Simulation summary

Calculations on the band of the Ga-O stretch of OH bonded to Ga (one mode per cell) at the reacting site after the step O-H* + O-ZnEt* → (O)2Zn* + C2H6 (earlier: ZnEt2 binds at O-H and loses Et as C2H6) on amorphous InGaZnO4 with 6.9 OH/nm² (1.2 nm² cell) with PBEsol (remark: not checked against measurements; one small patch, and a learned potential made the glass; the product may have lower forms) yield an IR intensity per cell from the dynamic dipole normal to the surface of 1.4 km/mol.